PET-OMat-S (machine-learned potential) predicts that rhombohedral IrAlF6 (R-3, No. 148) has a G_VRH of 37.82 GPa, an E_Hill of 86.72 GPa, a C11 of 83.97 GPa, a C12 of -9.51 GPa, a C13 of 37.69 GPa and a C33 of 101.0 GPa.
r2SCAN+rVV10 gives InGaPAs (Pm) a calculated minimum vertical band gap of 0.688 eV.